First-principles data

Formula, Symmetry, Functional, "Electrons per atom (filled shells, Hf 5d)", "Band centre from the Fermi level (filled shells, Hf 5d) [eV]", "Electrons per atom (filled shells, Ti 3d)", "Band centre from the Fermi level (filled shells, Ti 3d) [eV]", "Electrons per atom (filled shells, Bi 6s)", "Band centre from the Fermi level (filled shells, Bi 6s) [eV]"
ordered Hf0.5Ti0.5Bi2, "I422, tetragonal", r2SCAN+rVV10, 3.2, -2.35, 2.9, -1.52, 1.8, -11.27